At the DFT (r2SCAN) level, C14 WBe<sub>2</sub> in P6<sub>3</sub>/mmc, #194 shows a cell volume per atom of 10.4 Å³/atom.